{"compound": "C8H6N2O2S4", "space_group": "P-1", "system": "at 3 GPa", "method": "r2SCAN+rVV10", "electron effective mass [m₀]": 0.58}
{"compound": "C5H5NO3S", "space_group": "P21/c", "method": "rVV10", "electron effective mass [m₀]": 2.26}
{"compound": "Na2ZnSiSe4", "space_group": "I-4, No. 82", "method": "TASK", "electron effective mass [m₀]": 0.43}
{"compound": "ordered Zn0.5Cd0.5Se2", "space_group": "P21/c, No. 14", "method": "r2SCAN", "electron effective mass [m₀]": 0.35}
{"compound": "Al4ZrGeS10", "space_group": "Amm2", "system": "+1% biaxial strain in the (100) plane", "method": "TASK", "remark": "doubtful", "electron effective mass [m₀]": 1.22}
{"compound": "Cs2H2Te", "space_group": "C2/c, No. 15", "system": "(010) plane strained biaxially by +2%", "method": "PBEsol", "electron effective mass [m₀]": 0.56}
{"compound": "CsSbF4 (cesium tetrafluoroantimonate(III))", "space_group": "C2, No. 5", "method": "r2SCAN", "electron effective mass [m₀]": 1.29}
{"compound": "C13H9BrN2O2Se", "space_group": "P21/c", "method": "r2SCAN+D3(BJ)-ATM", "electron effective mass [m₀]": 5.74}
{"compound": "Ba2TlNbO6", "space_group": "I4/m, No. 87", "method": "PBEsol", "electron effective mass [m₀]": 0.33}
{"compound": "SO2", "space_group": "Aea2", "system": "-1% uniaxial strain along [010]", "method": "rev-vdW-DF2", "electron effective mass [m₀]": 2.49}
{"compound": "ordered SnSe0.75Te0.25", "system": "2D sheet, biaxially strained in plane by +0.75%", "method": "LDA", "remark": "doubtful", "electron effective mass [m₀]": 0.16}
{"compound": "Sb2O3 (antimony trioxide)", "space_group": "P21/m, No. 11", "method": "r2SCAN+D3(BJ)", "electron effective mass [m₀]": 1.53}
{"compound": "TiMo2S8", "space_group": "P-3m1", "system": "on the lattice of ZrMo2S8", "method": "LDA", "remark": "doubtful: the gap is so narrow that the bands may be inverted", "electron effective mass [m₀]": 1.89}
{"compound": "CdPb3Zn4Se8", "space_group": "P3m1", "method": "r2SCAN+rVV10", "remark": "doubtful: the gap is so narrow that the bands may be inverted", "electron effective mass [m₀]": 0.94}
{"compound": "Al3LuSc2O9", "space_group": "P3m1, No. 156", "method": "PBEsol", "electron effective mass [m₀]": 0.80}
{"compound": "ordered Ga0.25Al0.75Sb", "space_group": "P-43m, No. 215", "method": "PBEsol", "electron effective mass [m₀]": 0.11}
{"compound": "antifluorite dimagnesium carbide", "method": "TASK", "electron effective mass [m₀]": 0.25}
{"compound": "InAlB2Sb4", "space_group": "I-42m", "method": "HSE06", "remark": "doubtful: the gap is so narrow that the bands may be inverted", "electron effective mass [m₀]": 0.09}
{"compound": "KIBr", "space_group": "Cm, No. 8", "method": "r2SCAN", "remark": "doubtful", "electron effective mass [m₀]": 0.65}
{"compound": "B6As5Sb", "space_group": "Pm, No. 6", "system": "(100) plane strained biaxially by -2%", "method": "HSE06", "electron effective mass [m₀]": 0.29}
{"compound": "BaZrO3", "space_group": "I4/mcm", "method": "optPBE-vdW", "electron effective mass [m₀]": 0.54}
{"compound": "BiSe2 (bismuth diselenide)", "space_group": "C2/m, No. 12", "system": "under uniaxial strain of -1.2% in the [010] direction", "method": "r2SCAN+D3(BJ)", "electron effective mass [m₀]": 0.22}
{"compound": "Zn2SiO4 (zinc silicate)", "space_group": "I4/mmm, No. 139", "method": "r2SCAN", "electron effective mass [m₀]": 0.34}
{"compound": "FrRbNaSb", "space_group": "P-3m1, No. 164", "method": "PBEsol", "remark": "doubtful: the gap is so narrow that the bands may be inverted", "electron effective mass [m₀]": 0.10}